DFT results

We ran PBE+SOC on B2 AuZn (+0.8% (001) biaxial strain) and found that its calculated E_gap is 0.00 eV. As measured, unstrained AuZn (CsCl type, Pm-3m) has a band gap of 0 eV (a metal, no gap).